Calculated properties

Task: estimate the r2SCAN result for rock-salt cadmium(II) oxide.
Answer: lattice parameter along the a axis 4.724 Å, D_calc 8.091 g/cm3, mean distance to the closest neighbouring atom 2.362 Å and minimum atomic pair distance r_min 2.362 Å
Experimentally, CdO (Fm-3m) has a = 4.695 Å (NaCl type, slightly oxygen-deficient, about CdO0.995) and a density of 8150 kg/m³ (cubic, 298 K).